Calculated properties

Task: estimate the r2SCAN meta-GGA result for LaRuGe2Si (I4mm).
Answer: reflectance (450 nm) 48 %, reflectance (550 nm) 55 %, reflectance (633 nm) 58 % and reflectance (650 nm) 58 %

Q: What does r2SCAN meta-GGA give for ScCoSb (F-43m)?
A: The reflectance (450 nm) is 42 %, the reflectance (550 nm) is 39 %, the reflectance (633 nm) is 40 % and the reflectance (650 nm) is 39 %.

Q: What does r2SCAN meta-GGA give for Sr2Pt3Al4Ge (P-4m2)?
A: The reflectance (450 nm) is 58 %, the reflectance (550 nm) is 69 %, the reflectance (633 nm) is 67 % and the reflectance (650 nm) is 67 %.

Task: estimate the r2SCAN meta-GGA result for BaPt2Si2 (C2/m).
Answer: reflectance (450 nm) 39 %, reflectance (550 nm) 43 %, reflectance (633 nm) 44 % and reflectance (650 nm) 45 %